DFT results

Compound & Space group & System & Functional & Remark & Result \\
\hline
orthorhombic Li₃PSe₄ & Pmn2₁, No. 31 & - & PBEsol & - & mean electron effective mass 0.63 m_e \\
trigonal CaPb₂Nb₃O₉ & P3̄m1, No. 164 & - & PBEsol & - & density of states within about 0.4 eV of the Fermi level 0.343 states/eV per atom \\
Pd3NiAu2 & P4/mmm & on the lattice of Pd3NiCu2 & PBEsol & - & net magnetic moment 0.2 μB/atom \\
rhombohedral GdHfN₂ & R3̄m, No. 166 & - & PBEsol & - & formation energy -1.9 eV/atom \\
orthorhombic Zr₃TaAu₈ & Immm, No. 71 & - & r2SCAN & - & density of states within about 0.4 eV of the Fermi level 0.431 states/eV per atom \\
rhombohedral Ba₂SrTa₂O₈ & R3̄m, No. 166 & - & PBEsol & - & mean electron effective mass 0.42 m_e \\
tetragonal Ag₄Ga₅Al & P4/mmm, No. 123 & - & PBEsol & doubtful & density of states within about 0.2 eV of the Fermi level 0.293 states/eV per atom \\
rhombohedral RbScSSe & R3m, No. 160 & - & SevenNet-l3i5 (machine-learned potential) & - & shear modulus (Hill average) 24.59 GPa; Young's modulus (Hill average) 61.92 GPa; elastic constant C11 76.41 GPa; elastic constant C12 24.81 GPa; elastic constant C13 25.35 GPa; elastic constant C33 81.47 GPa \\
tetragonal ScPtPd₂ & P4/mmm, No. 123 & - & SevenNet-0 (machine-learned potential) & - & bulk modulus 147 GPa \\
ReNiSn & P-43m & - & r2SCAN & - & volume 17 Å³/atom \\
In3Ga3PSb5 & Pm & - & r2SCAN & - & lattice constant a 7.634 Å; lattice constant b 4.409 Å; lattice constant c 10.81 Å; density 5.445 g/cm³; mean distance to the nearest neighbour 2.627 Å; β of the conventional cell 90.08 ° \\
tetragonal Fe₇Sn & I4/mmm, No. 139 & using the Fe₇Ge cell parameters & r2SCAN & - & density of states within about 0.2 eV of the Fermi level 0.583 states/eV per atom; spin polarisation near the Fermi level -44.00 %; largest spin moment on one atom 2.857 μB \\
tetragonal La₂NBi & P4/nmm, No. 129 & - & rev-vdW-DF2 & - & formation energy -1.3 eV/atom \\
monoclinic Zn₂SnGeP₄ & C2, No. 5 & C2 configuration & HSE06 & - & energy relative to the I-4 order 4.006 meV/atom \\
monoclinic Ni₄Co₂AuIn₃ & Pm, No. 6 & +0.75% equibiaxial strain in (001) & HSE06 & - & calculated band gap 0.0 eV \\
rhombohedral CB₄Cl₆O & R3m, No. 160 & - & rVV10 & without LO-TO splitting & highest zone-center phonon frequency 2106 cm-1 \\
trigonal In₄Al₂PSb₅ & P3m1, No. 156 & - & PBEsol & - & formation energy -0.1 eV/atom \\
tetragonal WAu₄ & I4/m, No. 87 & - & PBEsol & - & elastic constant C33 236.3 GPa; elastic constant C44 44.45 GPa; Poisson's ratio (Hill average) 0.412; longitudinal speed of sound in a polycrystal 3.645 km/s; transverse speed of sound in a polycrystal 1.409 km/s; elastic Debye temperature 186.5 K \\
trigonal VPt₂S₂Se₄ & P3m1, No. 156 & antiferromagnetic order between adjacent (101̄0) planes & HSE06+D3(BJ) & - & largest spin moment on one atom 1.640 μB \\
tetragonal LaNi₂GeSb & P4/nmm, No. 129 & - & PBEsol & - & volume 18 Å³/atom \\
monoclinic Al₂Ti₂O₇ & C2/m, No. 12 & - & r2SCAN & - & hole mass (harmonic mean over directions) 1.467 m_e \\
C12H14Ru & P212121 & at 3 GPa & HSE06+D3(BJ) & - & calculated smallest direct gap 4.126 eV \\
Y5As & R-3m & - & r2SCAN & - & density of states within about 0.2 eV of the Fermi level 1.289 states/eV per atom; shear modulus (Hill average) 18.65 GPa; Young's modulus (Hill average) 48.70 GPa; elastic constant C11 76.42 GPa; elastic constant C12 31.75 GPa; elastic constant C13 22.30 GPa \\
FePd2Ni & P2/m & - & vdW-DF-C09 & - & lowest optical phonon at the zone centre (negative if imaginary) 79.87 cm⁻¹ \\
In2BP2As & I-4m2 & - & MS2 & - & calculated smallest direct gap 0.373 eV \\
trigonal Zr₃NbAl₂C₂ & P3m1, No. 156 & using the Zr₃NbIn₂C₂ cell parameters & PBEsol & - & elastic constant C33 188.5 GPa; elastic constant C44 87.37 GPa; Poisson's ratio (Hill average) 0.183; longitudinal speed of sound in a polycrystal 6.428 km/s; transverse speed of sound in a polycrystal 4.002 km/s; elastic Debye temperature 508.4 K \\
hexagonal Zr₂CrN & P6₃/mmc, No. 194 & - & PET-OMat-S (machine-learned potential) & not the ground state & elastic constant C44 47.43 GPa; Poisson's ratio (Hill average) 0.260; longitudinal speed of sound in a polycrystal 5.437 km/s; transverse speed of sound in a polycrystal 3.095 km/s; elastic Debye temperature 405.1 K \\
cubic Ba₂FePbO₆ & Fm3̄m, No. 225 & - & PBEsol+U & not the ground state & density of states within about 0.2 eV of the Fermi level 0.156 states/eV per atom; spin polarisation near the Fermi level 86.25 %; largest spin moment on one atom 3.715 μB \\
cubic SmCuO₃ & Pm3̄m, No. 221 & - & TM & - & volume 11 Å³/atom \\
orthorhombic SrMgSn₂Se₄ & Cmmm, No. 65 & +3% equibiaxial strain in (100) & LAK & - & energy relative to the unstrained cell 14.22 meV/atom; mean in-plane stress, positive in tension 2.670 GPa \\
tetragonal TaCrIr₆ & P4/mmm, No. 123 & - & SevenNet-l3i5 (machine-learned potential) & without LO-TO splitting & highest zone-center phonon frequency 239 cm-1 \\
monoclinic S & P2₁/c, No. 14 & at a pressure of 8 GPa & r²SCAN+D3(BJ) & - & hole mass (harmonic mean over directions) 0.950 m_e \\